Simulation summary

Q: What does HSE06 ΔSCF on r2SCAN+rVV10 geometries give for a Si atom (in C6H15O3Si; bonded to 3 O, and to O of the surface) of the adsorbed product of the step O-H* + Si(OEt)4 → O-Si(OEt)3* + EtOH on silanol-terminated SiO2 (α-cristobalite, (101) face) with 4.9 single ≡Si–OH sites per nm² (coverage 0.61 per nm²) (remark: its lab check passed, but had no case like this; the product may have lower forms)?
A: The binding energy E_b of the silicon 2p3/2 level with respect to the vacuum level of the surface without adsorbates (calibrated to one measured line) is 108.32 eV and the E_B(Si 2p3/2) − E_B(substrate Si 2p3/2) is -0.37 eV.

Q: What does RPBE give for the Σ7 (321) twin boundary in B20 CoSi (remark: not checked against measurements)?
A: The work of separation, W_sep is 2.81 J/m2.